- α-cristobalite SiO2(101) with 4.9 single silanols per nm², band of the O-H stretch of OH bonded to Hf (the highest in wavenumber of 3 such; one mode per cell) at the reacting site before the step Hf-O-H* + Hf(NMe2)4 → Hf-O-Hf(NMe2)3* + HNMe2 (earlier: HfCl4 binds at O-H and loses Cl as HCl, then H2O replaces the grafted group's Cl with OH, releasing HCl (three times)), 1.6 nm² cell: rev-vdW-DF2 (remark: such values missed their lab check in r2SCAN+rVV10) wave number (harmonic) 3804 1/cm
- HfO2 (hafnium oxide) (space group #29), Si_Hf-Y_Hf associate, charge -1, C1 symmetry, local vibrational mode: the highest of 3, mainly a stretch of O-Si: r²SCAN (remark: its lab check passed, but had no case like this) wave number within the harmonic approximation 841 1/cm, harmonic wavenumber for ²⁸Si → ³⁰Si isotopic substitution at the Si atom of the defect 838 1/cm
- (0001)-oriented β-Si3N4 with 6.0 NH2 and 6.0 NH surface species per nm², gain peak (mostly the twist of NH2 bonded to two Si) in the infrared difference spectrum (after less before, reacting groups only, field normal to the surface, 20 cm-1 line width) of the step N-MoF5* + NH3 → N-MoF4(NH2)* + HF (earlier: MoF6 binds at N-H and loses F as HF; one surface proton had also moved), supercell cross-section 1.5 nm²: r2SCAN+rVV10 (remark: such values missed their lab check in r2SCAN+rVV10; the product may have lower forms) wave number (harmonic) 1133 1/cm
- amorphous InGaZnO4 surface with 6.9 OH groups per nm², band of the rock of CH3 bonded to C (mixed with the rock of CH2 bonded to C and O; the highest in wavenumber of 3 such; 3 modes per cell) at the reacting site after the step O-H* + Si(OEt)4 → O-Si(OEt)3* + EtOH, supercell cross-section 1.2 nm²: rev-vdW-DF2 (remark: such values missed their lab check in r2SCAN+rVV10; one small patch, and a learned potential made the glass; the product may have lower forms) harmonic freq. (intensity-weighted avg.) 1146 1/cm
- adsorbate-free Si(100) with tilted dimers in a p(2×2) arrangement, band of the symmetric Hf-C stretch of CH bonded to two C and Hf (one mode per cell) at the reacting site after the step HfCp(NMe2)3 → Hf(C5H5)(NMe2)2* + NMe2*, supercell cross-section 1.2 nm²: r2SCAN+rVV10 (remark: the product may have lower forms) wave number (harmonic) 314 1/cm, harmonic frequency ω of the deuterated analog (D for H) 294 1/cm